{"formula": "SiO2 (amorphous, dried, strained and exposed Si, free OH: 1.4/nm²)", "case": "C atom (in CH3; bonded to 3 H, and to Si of the surface) of reacted HfCp2Me2 (split into C11H13Hf (on O) and CH3 (on Si)), at a coverage of 0.69/nm²", "xc": "r2SCAN+rVV10", "remark": "one small patch, and a learned potential made the glass; the surface is metastable, as it has a lower form; other products may be lower", "bond length C-H [Å]": 1.09, "bond length C-Si (to the surface) [Å]": 1.83, "height above the adsorbate-free surface's top heavy atom [Å]": -0.6}
{"formula": "Si(100)-(2×1), with one H on each dimer atom", "case": "C atom (in C13H17HfO; bonded to H, 2 C and Hf; one of 8 alike) of the adsorbed product of the step Si-H* + Hf(MeCp)2Me(OMe) → Si-Hf(MeCp)2(OMe)* + CH4, coverage 0.85 per nm²", "xc": "r2SCAN+rVV10", "remark": "the product may have lower forms", "bond length C-H [Å]": 1.08, "shortest bond length C-C [Å]": 1.40, "longest bond length C-C [Å]": 1.43, "bond length C-Hf [Å]": 2.50, "height above the adsorbate-free surface's top heavy atom [Å]": 3.3}
{"formula": "hydroxylated monoclinic HfO2(-111), with 2.3 terminal OH and 2.3 bridging OH per nm²", "case": "C atom (in C8H21HfN2O; bonded to 2 H, N and C; one of 4 alike) of the adsorbed product of the step O-Hf(NEt2)3* + H2O → O-Hf(NEt2)2(OH)* + HNEt2 (earlier: Hf(NEt2)4 binds at O-H and loses NEt2 as HNEt2), coverage 0.76 per nm²", "xc": "r2SCAN+rVV10", "remark": "the product may have lower forms", "bond length C-H [Å]": 1.10, "bond length C-N [Å]": 1.45, "bond length C-C [Å]": 1.52, "height above the adsorbate-free surface's top heavy atom [Å]": 3.7}
{"formula": "bare Mo(110)", "case": "C atom (in C3H7Si; bonded to 2 H, C and Si) of reacted Si(nPr)Cl3 (split into C3H7Si (on Mo) and 3 × Cl (on Mo)), coverage 0.89 per nm²", "xc": "r2SCAN+rVV10", "remark": "other products may be lower", "bond length C-H [Å]": 1.10, "bond length C-C [Å]": 1.53, "bond length C-Si [Å]": 1.88, "height above the adsorbate-free surface's top heavy atom [Å]": 3.7}
{"formula": "TiN(111), with a full layer of O in the places of the next N, and H on one O in three", "case": "C atom (bonded to 2 H, C and Al; one of 3 alike) of intact adsorbed AlEt3, coverage 1.08 per nm²", "xc": "r2SCAN+rVV10", "remark": "an idealized termination", "bond length C-H [Å]": 1.10, "bond length C-C [Å]": 1.54, "bond length C-Al [Å]": 2.01, "height above the adsorbate-free surface's top heavy atom [Å]": 2.7}
{"formula": "bare Ir(111) slab", "case": "C atom (in CH3; bonded to 3 H, and to Ir of the surface) of the adsorbed product of the step GaMe3 → GaMe2* + Me*, at a coverage of 0.98/nm²", "xc": "r2SCAN+rVV10", "remark": "the product may have lower forms", "bond length C-H [Å]": 1.09, "bond length C-Ir (to the surface) [Å]": 2.11, "height above the adsorbate-free surface's top heavy atom [Å]": 2.2}
{"formula": "bare, unpassivated (0001) surface of the α polymorph of Al2O3", "case": "C atom (in C4H12NSi; bonded to 3 H and Si; C-Si 1.86 Å) of the adsorbed product of the step SiMe2(NMe2)2 → SiMe2(NMe2)* + NMe2*, at a coverage of 0.73/nm²", "xc": "r2SCAN+rVV10", "remark": "the product may have lower forms", "bond length C-H [Å]": 1.09, "height above the adsorbate-free surface's top heavy atom [Å]": 2.5}
{"formula": "bare Rh(111) slab", "case": "C atom (in C2H5Ga; bonded to 3 H and C) of reacted GaEt3 (split into C2H5Ga (on Rh) and 2 × C2H5 (on Rh)), at a coverage of 1.01/nm²", "xc": "r2SCAN+rVV10", "remark": "other products may be lower", "bond length C-H [Å]": 1.09, "bond length C-C [Å]": 1.53, "height above the adsorbate-free surface's top heavy atom [Å]": 4.2}